Computed values

We ran transition-state theory with Eckart tunneling on r2SCAN-D4//ωB97X-D3(BJ) on the gas-phase abstraction Rh(MeCp)(chd) + CH3 → Rh(cyclo[C(CH2)CHCHCHCH])(chd) + CH4 (chd: 1,3-cyclohexadiene) (remark: not checked against measurements) and found that its log₁₀ of the rate coefficient in cm³ molecule⁻¹ s⁻¹ at 100 °C in the high-pressure limit is -16.7, its log₁₀ of the rate coefficient in cm³ molecule⁻¹ s⁻¹ at 200 °C in the high-pressure limit is -16.1, its log₁₀ of the rate coefficient in cm³ molecule⁻¹ s⁻¹ at 300 °C in the high-pressure limit is -15.6 and its log₁₀ of the rate coefficient in cm³ molecule⁻¹ s⁻¹ at 400 °C in the high-pressure limit is -15.2.
When the gas-phase ligand exchange ReF6 + SiH2Cl2 → ReClF5 + SiH2ClF is calculated with transition-state theory with Eckart tunneling on r2SCAN-D4//ωB97X-D3(BJ) (remark: not checked against measurements; strong spin-orbit coupling is left out), the log₁₀ of the rate coefficient in cm³ molecule⁻¹ s⁻¹ at 100 °C in the high-pressure limit is -29.7, the log₁₀ of the rate coefficient in cm³ molecule⁻¹ s⁻¹ at 200 °C in the high-pressure limit is -26.6, the log₁₀ of the rate coefficient in cm³ molecule⁻¹ s⁻¹ at 300 °C in the high-pressure limit is -24.5 and the log₁₀ of the rate coefficient in cm³ molecule⁻¹ s⁻¹ at 400 °C in the high-pressure limit is -23.1.
When the bimolecular oxidative-addition reaction between RhH(CO)$_{3}$(g) and CH$_{3}$OH(g) producing RhH$_{2}$(CH$_{3}$O)(CO)$_{3}$(g) is calculated with transition-state theory with Eckart tunneling on r2SCAN-D4//ωB97X-D3(BJ) (remark: the same calculation in ωB97M-V missed its lab check on rates; may be far slower at low pressure), the log₁₀ of the rate coefficient in cm³ molecule⁻¹ s⁻¹ at 100 °C in the high-pressure limit is -31.8, the log₁₀ of the rate coefficient in cm³ molecule⁻¹ s⁻¹ at 200 °C in the high-pressure limit is -28.2, the log₁₀ of the rate coefficient in cm³ molecule⁻¹ s⁻¹ at 300 °C in the high-pressure limit is -25.8 and the log₁₀ of the rate coefficient in cm³ molecule⁻¹ s⁻¹ at 400 °C in the high-pressure limit is -24.0.
We ran transition-state theory with Eckart tunneling on PW6B95-D3(BJ)//ωB97X-D3(BJ) on the ligand-exchange pathway from HfCl$_{4}$ + GeH$_{4}$ to HfHCl$_{3}$ + GeH$_{3}$Cl in the gas phase (remark: not checked against measurements) and found that its log₁₀ of the rate coefficient in cm³ molecule⁻¹ s⁻¹ at 100 °C in the high-pressure limit is -32.3, its log₁₀ of the rate coefficient in cm³ molecule⁻¹ s⁻¹ at 200 °C in the high-pressure limit is -28.2, its log₁₀ of the rate coefficient in cm³ molecule⁻¹ s⁻¹ at 300 °C in the high-pressure limit is -25.5 and its log₁₀ of the rate coefficient in cm³ molecule⁻¹ s⁻¹ at 400 °C in the high-pressure limit is -23.6.
We ran transition-state theory with Eckart tunneling on r2SCAN-D4//ωB97X-D3(BJ) on the ligand-exchange pathway from SiH(CH$_{3}$)$_{3}$ + SiH$_{4}$ to SiH$_{2}$(CH$_{3}$)$_{2}$ + SiH$_{3}$CH$_{3}$ in the gas phase (remark: not checked against measurements) and found that its log₁₀ of the rate coefficient in cm³ molecule⁻¹ s⁻¹ at 100 °C in the high-pressure limit is -52.6, its log₁₀ of the rate coefficient in cm³ molecule⁻¹ s⁻¹ at 200 °C in the high-pressure limit is -44.3, its log₁₀ of the rate coefficient in cm³ molecule⁻¹ s⁻¹ at 300 °C in the high-pressure limit is -38.9 and its log₁₀ of the rate coefficient in cm³ molecule⁻¹ s⁻¹ at 400 °C in the high-pressure limit is -35.1.
We ran transition-state theory with Eckart tunneling on ωB97M-V//ωB97X-D3(BJ) on the gas-phase protonolysis Ti(CH$_{3}$CH(CH$_{3}$)O)4 + HCOOH → Ti(CH$_{3}$CH(CH$_{3}$)O)3(HCOO) + CH$_{3}$CH(CH$_{3}$)OH (remark: this method missed its lab check on rates; overstated, as the saddle lies below the reactants) and found that its log₁₀ of the rate coefficient in cm³ molecule⁻¹ s⁻¹ at 100 °C in the high-pressure limit is -9.5, its log₁₀ of the rate coefficient in cm³ molecule⁻¹ s⁻¹ at 200 °C in the high-pressure limit is -9.5, its log₁₀ of the rate coefficient in cm³ molecule⁻¹ s⁻¹ at 300 °C in the high-pressure limit is -10.0 and its log₁₀ of the rate coefficient in cm³ molecule⁻¹ s⁻¹ at 400 °C in the high-pressure limit is -10.6.
We ran transition-state theory with Eckart tunneling on PW6B95-D3(BJ)//ωB97X-D3(BJ) on the gas-phase silylation Cu(dmap)2 + SiH2Cl2 → Cu(SiHCl2)(dmap) + Hdmap (Hdmap: 1-dimethylamino-2-propanol, dmap: 1-dimethylamino-2-propoxide) (remark: not checked against measurements) and found that its log₁₀ of the rate coefficient in cm³ molecule⁻¹ s⁻¹ at 100 °C in the high-pressure limit is -21.7, its log₁₀ of the rate coefficient in cm³ molecule⁻¹ s⁻¹ at 200 °C in the high-pressure limit is -20.5, its log₁₀ of the rate coefficient in cm³ molecule⁻¹ s⁻¹ at 300 °C in the high-pressure limit is -19.7 and its log₁₀ of the rate coefficient in cm³ molecule⁻¹ s⁻¹ at 400 °C in the high-pressure limit is -19.2.
When the gas-phase protolysis Mo(N(CH3)2)4 + (CH3)2NNH2 → Mo(CH3N(CH3)NH)(N(CH3)2)3 + HN(CH3)2 is calculated with transition-state theory with Eckart tunneling on r2SCAN-D4//ωB97X-D3(BJ) (remark: the same calculation in ωB97M-V missed its lab check on rates; part of the path wasn't followed, so the barrier may be higher), the log₁₀ of the rate coefficient in cm³ molecule⁻¹ s⁻¹ at 100 °C in the high-pressure limit is -24.1, the log₁₀ of the rate coefficient in cm³ molecule⁻¹ s⁻¹ at 200 °C in the high-pressure limit is -22.4, the log₁₀ of the rate coefficient in cm³ molecule⁻¹ s⁻¹ at 300 °C in the high-pressure limit is -21.2 and the log₁₀ of the rate coefficient in cm³ molecule⁻¹ s⁻¹ at 400 °C in the high-pressure limit is -20.4.
We ran transition-state theory with Eckart tunneling on ωB97M-V//ωB97X-D3(BJ) on the ligand-exchange pathway from SiBr$_{4}$ + AlI$_{3}$ to SiBr$_{3}$I + AlBrI$_{2}$ in the gas phase (remark: not checked against measurements) and found that its log₁₀ of the rate coefficient in cm³ molecule⁻¹ s⁻¹ at 100 °C in the high-pressure limit is -25.7, its log₁₀ of the rate coefficient in cm³ molecule⁻¹ s⁻¹ at 200 °C in the high-pressure limit is -23.6, its log₁₀ of the rate coefficient in cm³ molecule⁻¹ s⁻¹ at 300 °C in the high-pressure limit is -22.2 and its log₁₀ of the rate coefficient in cm³ molecule⁻¹ s⁻¹ at 400 °C in the high-pressure limit is -21.1.
We ran transition-state theory with Eckart tunneling on r2SCAN-D4//ωB97X-D3(BJ) on the gas-phase protolysis TaH2Cp2(OH) + H2O → TaHCp2(OH)2 + H2 (remark: the same calculation in ωB97M-V missed its lab check on rates; part of the path wasn't followed, so the barrier may be higher) and found that its log₁₀ of the rate coefficient in cm³ molecule⁻¹ s⁻¹ at 100 °C in the high-pressure limit is -23.1, its log₁₀ of the rate coefficient in cm³ molecule⁻¹ s⁻¹ at 200 °C in the high-pressure limit is -21.1, its log₁₀ of the rate coefficient in cm³ molecule⁻¹ s⁻¹ at 300 °C in the high-pressure limit is -19.7 and its log₁₀ of the rate coefficient in cm³ molecule⁻¹ s⁻¹ at 400 °C in the high-pressure limit is -18.7.
When the ligand swap between CpMo(CO)2(C3H5) and SiCl$_{4}$ in the gas phase, forming CpMo(CO)2Cl + SiCl$_{3}$CH$_{2}$CHCH$_{2}$ is calculated with transition-state theory with Eckart tunneling on PW6B95-D3(BJ)//ωB97X-D3(BJ) (remark: not checked against measurements; part of the path wasn't followed, so the barrier may be higher), the log₁₀ of the rate coefficient in cm³ molecule⁻¹ s⁻¹ at 100 °C in the high-pressure limit is -38.6, the log₁₀ of the rate coefficient in cm³ molecule⁻¹ s⁻¹ at 200 °C in the high-pressure limit is -33.7, the log₁₀ of the rate coefficient in cm³ molecule⁻¹ s⁻¹ at 300 °C in the high-pressure limit is -30.5 and the log₁₀ of the rate coefficient in cm³ molecule⁻¹ s⁻¹ at 400 °C in the high-pressure limit is -28.3.
When gas-phase Rh(hfac)(CO)$_{2}$ + HI ⟶ RhI(CO)$_{2}$ + Hhfac (Hhfac: hexafluoroacetylacetone (enol), hfac: hexafluoroacetylacetonate) is calculated with transition-state theory with Eckart tunneling on r2SCAN-D4//ωB97X-D3(BJ) (remark: the same calculation in ωB97M-V missed its lab check on rates), the log₁₀ of the rate coefficient in cm³ molecule⁻¹ s⁻¹ at 100 °C in the high-pressure limit is -21.9, the log₁₀ of the rate coefficient in cm³ molecule⁻¹ s⁻¹ at 200 °C in the high-pressure limit is -19.9, the log₁₀ of the rate coefficient in cm³ molecule⁻¹ s⁻¹ at 300 °C in the high-pressure limit is -18.6 and the log₁₀ of the rate coefficient in cm³ molecule⁻¹ s⁻¹ at 400 °C in the high-pressure limit is -17.7.
When the gas-phase ligand exchange SiH$_{2}$I$_{2}$ + Si(CH$_{3}$)$_{3}$[N(CH$_{3}$)$_{2}$] ⟶ SiH$_{2}$IN(CH$_{3}$)$_{2}$ + SiI(CH$_{3}$)$_{3}$ is calculated with transition-state theory with Eckart tunneling on ωB97M-V//ωB97X-D3(BJ) (remark: not checked against measurements), the log₁₀ of the rate coefficient in cm³ molecule⁻¹ s⁻¹ at 100 °C in the high-pressure limit is -30.2, the log₁₀ of the rate coefficient in cm³ molecule⁻¹ s⁻¹ at 200 °C in the high-pressure limit is -27.4, the log₁₀ of the rate coefficient in cm³ molecule⁻¹ s⁻¹ at 300 °C in the high-pressure limit is -25.6 and the log₁₀ of the rate coefficient in cm³ molecule⁻¹ s⁻¹ at 400 °C in the high-pressure limit is -24.3.
We ran transition-state theory with Eckart tunneling on r2SCAN-D4//ωB97X-D3(BJ) on the bimolecular gas-phase abstraction step CF$_{3}$ + SiH$_{3}$N(CH$_{3}$)$_{2}$ → CHF$_{3}$ + SiH$_{2}$N(CH$_{3}$)$_{2}$ and found that its log₁₀ of the rate coefficient in cm³ molecule⁻¹ s⁻¹ at 100 °C in the high-pressure limit is -13.8, its log₁₀ of the rate coefficient in cm³ molecule⁻¹ s⁻¹ at 200 °C in the high-pressure limit is -13.8, its log₁₀ of the rate coefficient in cm³ molecule⁻¹ s⁻¹ at 300 °C in the high-pressure limit is -13.8 and its log₁₀ of the rate coefficient in cm³ molecule⁻¹ s⁻¹ at 400 °C in the high-pressure limit is -13.8.
We ran transition-state theory with Eckart tunneling on ωB97M-V//ωB97X-D3(BJ) on the gas-phase ligand exchange Ru(EtCp)(dmpd) + AlCl3 → Ru(dmpd)Cl + Al(EtCp)Cl2 (dmpd: 2,4-dimethylpentadienyl) (remark: not checked against measurements; in ωB97M-V at 300 °C it's limited by the products' separation, so only an upper bound; a lower saddle may exist; the pair may be trapped as a complex) and found that its log₁₀ of the rate coefficient in cm³ molecule⁻¹ s⁻¹ at 100 °C in the high-pressure limit is -36.1, its log₁₀ of the rate coefficient in cm³ molecule⁻¹ s⁻¹ at 200 °C in the high-pressure limit is -30.1, its log₁₀ of the rate coefficient in cm³ molecule⁻¹ s⁻¹ at 300 °C in the high-pressure limit is -26.2 and its log₁₀ of the rate coefficient in cm³ molecule⁻¹ s⁻¹ at 400 °C in the high-pressure limit is -23.5.
When the ligand-exchange pathway from RhH(CO)$_{4}$ + Ga(CH$_{3}$)$_{3}$ to Rh(CH$_{3}$)(CO)$_{4}$ + GaH(CH$_{3}$)$_{2}$ in the gas phase is calculated with transition-state theory with Eckart tunneling on r2SCAN-D4//ωB97X-D3(BJ) (remark: not checked against measurements; a far lower saddle may exist), the log₁₀ of the rate coefficient in cm³ molecule⁻¹ s⁻¹ at 100 °C in the high-pressure limit is -39.7, the log₁₀ of the rate coefficient in cm³ molecule⁻¹ s⁻¹ at 200 °C in the high-pressure limit is -34.5, the log₁₀ of the rate coefficient in cm³ molecule⁻¹ s⁻¹ at 300 °C in the high-pressure limit is -31.1 and the log₁₀ of the rate coefficient in cm³ molecule⁻¹ s⁻¹ at 400 °C in the high-pressure limit is -28.6.
When the ligand-exchange pathway from WOCl$_{4}$ + Ga(CH$_{3}$)$_{3}$ to WO(CH$_{3}$)Cl$_{3}$ + Ga(CH$_{3}$)$_{2}$Cl in the gas phase is calculated with transition-state theory with Eckart tunneling on PW6B95-D3(BJ)//ωB97X-D3(BJ) (remark: not checked against measurements; one step's saddle wasn't found in DFT; overstated, as the saddle lies below the reactants), the log₁₀ of the rate coefficient in cm³ molecule⁻¹ s⁻¹ at 100 °C in the high-pressure limit is -15.6, the log₁₀ of the rate coefficient in cm³ molecule⁻¹ s⁻¹ at 200 °C in the high-pressure limit is -15.5, the log₁₀ of the rate coefficient in cm³ molecule⁻¹ s⁻¹ at 300 °C in the high-pressure limit is -15.4 and the log₁₀ of the rate coefficient in cm³ molecule⁻¹ s⁻¹ at 400 °C in the high-pressure limit is -15.3.
When the gas-phase reaction Cu[MeC(NMe)2] + O → Cu(CH$_{3}$NC(CH$_{2}$)NCH$_{3}$) + OH (Me-amd: N,N'-dimethylacetamidinate) is calculated with transition-state theory with Eckart tunneling on ωB97M-V//ωB97X-D3(BJ) (remark: not checked against measurements; in ωB97M-V at 300 °C it's limited by collisions, so only an upper bound; overstated, as the saddle lies below the reactants; the pair may be trapped as a complex), the log₁₀ of the rate coefficient in cm³ molecule⁻¹ s⁻¹ at 100 °C in the high-pressure limit is -9.2, the log₁₀ of the rate coefficient in cm³ molecule⁻¹ s⁻¹ at 200 °C in the high-pressure limit is -9.2, the log₁₀ of the rate coefficient in cm³ molecule⁻¹ s⁻¹ at 300 °C in the high-pressure limit is -9.1 and the log₁₀ of the rate coefficient in cm³ molecule⁻¹ s⁻¹ at 400 °C in the high-pressure limit is -9.1.
When the gas-phase abstraction TiCpCl3 + SiCl3 → TiCpCl2 + SiCl4 is calculated with transition-state theory with Eckart tunneling on PBE0-D3(BJ)//ωB97X-D3(BJ) (remark: not checked against measurements; overstated, as the saddle lies below the reactants), the log₁₀ of the rate coefficient in cm³ molecule⁻¹ s⁻¹ at 100 °C in the high-pressure limit is -13.8, the log₁₀ of the rate coefficient in cm³ molecule⁻¹ s⁻¹ at 200 °C in the high-pressure limit is -14.4, the log₁₀ of the rate coefficient in cm³ molecule⁻¹ s⁻¹ at 300 °C in the high-pressure limit is -14.8 and the log₁₀ of the rate coefficient in cm³ molecule⁻¹ s⁻¹ at 400 °C in the high-pressure limit is -15.0.
We ran transition-state theory with Eckart tunneling on PW6B95-D3(BJ)//ωB97X-D3(BJ) on the gas-phase protolysis GeCl(OH)3 + H2O → Ge(OH)4 + HCl (remark: the same calculation in ωB97M-V missed its lab check on rates) and found that its log₁₀ of the rate coefficient in cm³ molecule⁻¹ s⁻¹ at 100 °C in the high-pressure limit is -21.5, its log₁₀ of the rate coefficient in cm³ molecule⁻¹ s⁻¹ at 200 °C in the high-pressure limit is -20.1, its log₁₀ of the rate coefficient in cm³ molecule⁻¹ s⁻¹ at 300 °C in the high-pressure limit is -19.2 and its log₁₀ of the rate coefficient in cm³ molecule⁻¹ s⁻¹ at 400 °C in the high-pressure limit is -18.5.
We ran transition-state theory with Eckart tunneling on r2SCAN-D4//ωB97X-D3(BJ) on the gas-phase oxidative addition RhCp + HF → RhHCpF (remark: the same calculation in ωB97M-V missed its lab check on rates; needs a change of spin, so may be far slower; may be far slower at low pressure) and found that its singlet-channel log₁₀[k$_{∞}$(100 °C)/(cm³ molecule⁻¹ s⁻¹)] is -10.7, its singlet-channel log₁₀[k$_{∞}$(200 °C)/(cm³ molecule⁻¹ s⁻¹)] is -11.1, its singlet-channel log₁₀[k$_{∞}$(300 °C)/(cm³ molecule⁻¹ s⁻¹)] is -11.3 and its singlet-channel log₁₀[k$_{∞}$(400 °C)/(cm³ molecule⁻¹ s⁻¹)] is -11.5.
We ran transition-state theory with Eckart tunneling on PW6B95-D3(BJ)//ωB97X-D3(BJ) on the bimolecular oxidative-addition reaction between Ir(CH$_{2}$CHCH$_{2}$)(CO)$_{2}$(g) and CH$_{4}$(g) producing IrH(CH$_{2}$CHCH$_{2}$)(CH$_{3}$)(CO)$_{2}$(g) (remark: the same calculation in ωB97M-V missed its lab check on rates; may be far slower at low pressure) and found that its log₁₀ of the rate coefficient in cm³ molecule⁻¹ s⁻¹ at 100 °C in the high-pressure limit is -33.5, its log₁₀ of the rate coefficient in cm³ molecule⁻¹ s⁻¹ at 200 °C in the high-pressure limit is -29.1, its log₁₀ of the rate coefficient in cm³ molecule⁻¹ s⁻¹ at 300 °C in the high-pressure limit is -26.3 and its log₁₀ of the rate coefficient in cm³ molecule⁻¹ s⁻¹ at 400 °C in the high-pressure limit is -24.2.
When the ligand-exchange pathway from WF$_{6}$ + GeH$_{4}$ to WHF$_{5}$ + GeH$_{3}$F in the gas phase is calculated with transition-state theory with Eckart tunneling on ωB97M-V//ωB97X-D3(BJ) (remark: not checked against measurements), the log₁₀ of the rate coefficient in cm³ molecule⁻¹ s⁻¹ at 100 °C in the high-pressure limit is -32.5, the log₁₀ of the rate coefficient in cm³ molecule⁻¹ s⁻¹ at 200 °C in the high-pressure limit is -28.3, the log₁₀ of the rate coefficient in cm³ molecule⁻¹ s⁻¹ at 300 °C in the high-pressure limit is -25.6 and the log₁₀ of the rate coefficient in cm³ molecule⁻¹ s⁻¹ at 400 °C in the high-pressure limit is -23.6.
We ran transition-state theory with Eckart tunneling on PBE0-D3(BJ)//ωB97X-D3(BJ) on the reaction of Rh(CH$_{3}$O)F$_{5}$ with CH$_{3}$OH to form Rh(CH$_{3}$O)$_{2}$F$_{4}$ and HF in the gas phase (remark: the same calculation in ωB97M-V missed its lab check on rates; spin-contaminated; a ground state's spin is unsure; needs a change of spin, so may be far slower; another path, which needs no crossing of spins, may set the rate; overstated, as the saddle lies below the reactants) and found that its log₁₀ of the high-pressure limiting rate coefficient in cm³ molecule⁻¹ s⁻¹ for the quartet channel at 100 °C is -12.9, its log₁₀ of the high-pressure limiting rate coefficient in cm³ molecule⁻¹ s⁻¹ for the quartet channel at 200 °C is -12.9, its log₁₀ of the high-pressure limiting rate coefficient in cm³ molecule⁻¹ s⁻¹ for the quartet channel at 300 °C is -12.9 and its log₁₀ of the high-pressure limiting rate coefficient in cm³ molecule⁻¹ s⁻¹ for the quartet channel at 400 °C is -12.8.